* rutile germanium dioxide, Gd incorporated on the Ge sublattice: r2SCAN meta-GGA gadolinium Bader net charge at a total defect charge of -1 2.19 e